Simulation summary

Within rev-vdW-DF2//r²SCAN+rVV10, the reaction In* + 3 F* + 3 HI(g) → In vacancy + InI3(g) + 3 HF(g) at a top In atom (originally bonded to 6 F) on InF3(01-12) (cell area 1.17 nm²) (remark: r2SCAN+rVV10 missed its lab check on which materials etch) is found to have an overall reaction energy per atom removed of 1.53 eV.
An O atom (bonded to 1 In and 2 Ga; 2.50 Å from the defect) at an O vacancy (charge 0; the missing O was bonded to 1 In and 2 Ga; nearest metals Ga at 1.9 Å, In at 2.2 Å, Ga at 3.0 Å, In at 3.0 Å and Zn at 3.5 Å) in amorphous InGaZnO4 (a-InGaZnO4) was studied in LAK on r²SCAN geometries (remark: such values missed their lab check; a learned potential made the glass; includes a lasting rearrangement of the glass), where its quadrupole coupling C_Q of ¹⁷O equals 4.78 MHz.
gaseous Al(CF3)2 (name: bis(trifluoromethyl)aluminium) was studied in binary-encounter-Bethe (BEB) theory on Hartree-Fock orbitals with an ωB97M-V threshold (remark: not checked against measurements), where its total electron-impact ionization cross section at 10 eV equals 0.105 Å², its total electron-impact ionization cross section at 12 eV equals 0.320 Å², its total electron-impact ionization cross section at 15 eV equals 0.701 Å², its total electron-impact ionization cross section at 20 eV equals 1.68 Å², its total electron-impact ionization cross section at 30 eV equals 4.77 Å² and its total electron-impact ionization cross section at 50 eV equals 8.42 Å².
Within r²SCAN, the (33-62) twin boundary in WC-type MoP (remark: not checked against measurements) is found to have a work of separation of 3.21 J/m².
tetragonal (P42/nmc) ZrO2 with La on 12.5% of the cation sites and compensating vacancies on 3.12% of the O sites (stress-free, one quasi-random Zr28La4O62 cell) was studied in r²SCAN (remark: not checked against measurements), where its shortest edge of the pseudocubic cell equals 5.169 Å, its middle edge of the pseudocubic cell equals 5.173 Å and its longest edge of the pseudocubic cell equals 5.241 Å.
Within B2GP-PLYP-D3(BJ)//ωB97X-D3(BJ), the gas-phase dissociative electron attachment e⁻ + Ga(OEt)3 → Ga(OEt)2⁻ + OEt (remark: not checked against measurements; a structure keeps a stray imaginary mode) is found to have a thermochemical threshold energy at 0 K of 1.63 eV.
Within LAK ΔSCF on r²SCAN geometries, a Ga atom (neighbours O at 1.89, 1.93, 1.94, 1.97 and 2.22 Å; nearest metal In at 2.99 Å; 2.28 Å from the defect) at interstitial H (charge +1; as a hydroxyl; nearest metals Ga at 2.3 Å, In at 2.5 Å, In at 2.5 Å, Ga at 2.7 Å and Ga at 2.9 Å) in In-Ga-O in the amorphous phase (In:Ga at. ratio 1:2) (remark: not checked against measurements; a learned potential made the glass; without the cell's charged background, about 0.2 eV higher per unit of positive charge) is found to have a core-level Ga 2p binding-energy shift (relative to its element's mean in the defect-free film) of 0.41 eV.
An In atom (neighbours O at 2.08, 2.12, 2.14, 2.19 and 2.28 Å; nearest metal Zn at 3.06 Å; 5.3 Å from the defect) at an O vacancy (charge +1; the missing O was bonded to 2 In and 2 Zn; nearest metals In at 2.0 Å, Zn at 2.4 Å, In at 2.5 Å, Zn at 2.7 Å and Zn at 2.8 Å) in In-Zn-O in the amorphous phase (In:Zn at. ratio 1:3) was studied in LAK on r²SCAN geometries (remark: a learned potential made the glass; it may ionize in a larger cell; this form is never the stable one in HSE06), where its net s spin on the atom (in its PAW sphere) equals 0.005 electrons, its net p spin on the atom (in its PAW sphere) equals 0.002 electrons and its net d spin on the atom (in its PAW sphere) equals 0.000 electrons.
Within HSE06, the H–Y complex (H_i–Y_Al) in wurtzite aluminum nitride (energetically preferred configuration in each charge state) (remark: not checked against measurements) is found to have a transition level above the valence band top at a hydrostatic volume change of -1.5% (+1/-1) of 3.415 eV, a transition level above the valence band top at a hydrostatic volume change of +1.5% (+1/-1) of 3.371 eV, a transition level above the valence band top at -2% biaxial strain in the (001) plane (+1/-1) of 3.575 eV, a transition level above the valence band top at +2% biaxial strain in the (001) plane (+1/-1) of 3.191 eV, a transition level above the valence band top at -1% strain under uniaxial stress along [100] in the most favourable orientation (+1/-1) of 3.414 eV and a transition level above the valence band top at +1% strain under uniaxial stress along [100] in the most favourable orientation (+1/-1) of 3.347 eV.
A Fe-on-In substitution (Fe_In) in cubic indium(III) oxide (charge +1, spin 2, on the In site with 6 O at a mean 2.19 Å, about C2 symmetry, nucleus: In with 6 O at 2.12 to 2.29 Å, 3.33 Å from the atom with the most spin, mean of 2 alike) was studied in HSE06 (remark: the isotropic part lacks core polarization), where its isotropic ¹¹⁵In hyperfine coupling a equals 15.5 MHz and its axial ¹¹⁵In hyperfine coupling b (A∥ = a + 2b) equals 1.12 MHz.
the aqueous cleavage of the Si-N bond of Si(NH2)3-N(CH3)SiH3 (a cluster model of SiCN) by HF2⁻ (3 further explicit waters, etchant at 1 mol/L, associative path) was studied in PBE0-D3(BJ)/SMD//B3LYP-D4 (remark: this method missed its lab check; probably overstates the barrier, as another protonated group would leave first; ωB97M-V's Si-N barriers are far below those from measured etch rates), where its Gibbs energy barrier at 25 °C (largest rise from the reactants or any minimum reached first) equals 59.5 kJ/mol and its log10 of the Eyring rate per bond in s⁻¹ (25 °C, 1 mol/L of etchant) equals 2.4.
Within PBEsol on rescaled r²SCAN geometries, I bound to a monovacancy in rhodium metal (Rh) (space group Fm-3m) (I adjacent to 12 Rh) (remark: not checked against measurements; the small cell strains the interstitial, raising its energy) is found to have a binding energy of interstitial I to the vacancy (positive if they attract, without zero-point energy) of 8.53 eV and a binding energy of interstitial I to the vacancy (positive if they attract, with zero-point energy from r2SCAN) of 8.55 eV.
Within ωB97M-V/SMD//B3LYP-D4, Si–N bond cleavage in the silicon oxynitride cluster model Si(OSiH3)3-NHSiH3 by OH⁻ in aqueous solution (1 M etchant, 3 more waters treated explicitly, associative channel) (remark: this method missed its lab check; in ωB97M-V/SMD it lies below a neighboring minimum, so is no barrier from that side) is found to have a Gibbs energy of the third transition state relative to the separated reactants (Si-N breaks and H transfer, 25 °C) of 19.3 kJ/mol.
Within ωB97M-V/C-PCM//B3LYP-D4, the aqueous cleavage of the Si-Si bond of Si(OH)3-SiH3 (a cluster model of silicon) by H3PO4 (3 further explicit waters, etchant at 1 mol/L, associative path) (remark: this method missed its lab check) is found to have a Gibbs energy barrier at 25 °C (largest rise from the reactants or any minimum reached first) of 101.4 kJ/mol and a log10 of the Eyring rate per bond in s⁻¹ (25 °C, 1 mol/L of etchant) of -5.0.
Within RPBE on rescaled rev-vdW-DF2 geometries, F in place of one Ni atom in the top plane of the ferromagnetic Ni(111) surface (F does not stay on-site when relaxed) (remark: the same calculation in rev-vdW-DF2 missed its lab check on pure metals) is found to have a substitution energy (F taken from gaseous HF minus ½ H2, Ni returned to ferromagnetic solid Ni) of 0.68 eV and a segregation energy (from the like site 4.0 Å deep, negative if this site is favored) of -2.59 eV.
wurtzite AlN alloyed with Mg and Si at 8.33% and 8.33% of the cation sites, respectively ((0001) film, equibiaxial strain +1%, one SQS realization, cell contents Al40Mg4Si4N48) was studied in PBEsol (remark: not checked against measurements), where its static permittivity perpendicular to c (at fixed strain) equals 8.66 and its static permittivity along c (at fixed strain) equals 10.22.